First-principles data

1. intermetallic NiPt4Ga2 (Ibam, #72), (110) surface: r²SCAN Ead (intact H2O, r2SCAN) -0.49 eV